Calculated properties

Q: What does BEEF-vdW give for BeHgZn2S4 [R3m]?
A: The shear modulus (Hill average) is 27.56 GPa, the Young's modulus (Hill average) is 72.34 GPa, the elastic constant C11 is 97.62 GPa, the elastic constant C12 is 42.83 GPa and the elastic constant C13 is 40.63 GPa.

Q: What does DFT (r2SCAN) give for CuAgBiO3 [Pc]?
A: The shear modulus (Hill average) is 28.15 GPa, the Young's modulus (Hill average) is 75.67 GPa, the Poisson's ratio (Hill average) is 0.344, the longitudinal speed of sound in a polycrystal is 3.754 km/s and the transverse speed of sound in a polycrystal is 1.830 km/s.

Task: estimate the MACE-MPA-0 (machine-learned potential) result for Ti$_2$Co$_4$AlIr [P4/mmm].
Answer: shear modulus (Hill average) 91.98 GPa, Young's modulus (Hill average) 241.0 GPa, elastic constant C11 303.1 GPa, elastic constant C12 126.3 GPa, elastic constant C13 190.4 GPa and elastic constant C33 291.9 GPa

Task: estimate the PET-OMat-S (machine-learned potential) result for TaFeAs [P$\bar{6}$2m].
Answer: shear modulus (Hill average) 73.48 GPa, Young's modulus (Hill average) 196.6 GPa, elastic constant C11 292.5 GPa, elastic constant C12 136.7 GPa, elastic constant C13 171.4 GPa and elastic constant C33 271.5 GPa

Q: What does MACE-MPA-0 (machine-learned potential) give for CaPb$_2$ [R$\bar{3}$m]?
A: The shear modulus (Hill average) is 14.72 GPa, the Young's modulus (Hill average) is 37.62 GPa, the elastic constant C11 is 43.71 GPa, the elastic constant C12 is 18.22 GPa, the elastic constant C13 is 20.78 GPa and the elastic constant C33 is 47.85 GPa.

Q: What does PET-OMat-S (machine-learned potential) give for AuAgSn4 [C2/m]?
A: The shear modulus (Hill average) is 10.84 GPa, the Young's modulus (Hill average) is 30.58 GPa, the energy relative to the Imma structure is 2.42 meV/atom, the Poisson's ratio (Hill average) is 0.411, the longitudinal speed of sound in a polycrystal is 2.902 km/s and the transverse speed of sound in a polycrystal is 1.127 km/s.

Task: estimate the PET-OMat-S (machine-learned potential) result for TaMo$_3$Pt$_2$Co$_2$ [Fmm2].
Answer: shear modulus (Hill average) 92.39 GPa, Young's modulus (Hill average) 244.8 GPa, Poisson's ratio (Hill average) 0.325, longitudinal speed of sound in a polycrystal 5.045 km/s, transverse speed of sound in a polycrystal 2.571 km/s and elastic Debye temperature 351.7 K

Task: estimate the PET-OMat-S (machine-learned potential) result for Nb$_4$InAlC$_2$ [P$\bar{6}$m2].
Answer: shear modulus (Hill average) 97.71 GPa, Young's modulus (Hill average) 242.0 GPa, elastic constant C11 269.7 GPa, elastic constant C12 71.68 GPa, elastic constant C13 111.2 GPa and elastic constant C33 263.9 GPa